Simulation summary

Calculations on a sheet of WMo2S6 [Cm] (4 layers) with r²SCAN+D3(BJ) (remark: doubtful) yield an ionization potential of 5.33 eV.

With DFT-PBEsol, we obtain for the (100) surface of BAlN2 [Pmn21] (9.9 Å film) an ionization potential of 5.18 eV.

With DFT-PBEsol, we obtain for zinc-blende Si₀.₅Ge₀.₅ (110) (H-terminated 9.8 Å slab) an ionization potential of 4.47 eV.

Calculations on ordered Mg₀.₅Zn₀.₅O (11-20) [P3m1] (8.2 Å thin film) with DFT-PBEsol yield an ionization potential of 5.76 eV.

Calculations on a free-standing 2D crystal of Sb₂SeS₂ with HSE06@PBE (remark: doubtful) yield an ionization potential of 5.59 eV.

Calculations on CsGaS₂-mC16 (001) [C2/c] (11.1 Å thin film) with DFT-PBE yield an ionization potential of 5.24 eV.

With DFT-PBE, we obtain for the (001) surface of wolframite-type ScTaO4 [P2/c] (10.3 Å film) an ionization potential of 6.70 eV.

Calculations on a sheet of AgAlCl4 [C2/m] (2 layers) with DFT (LDA) yield an ionization potential of 6.61 eV.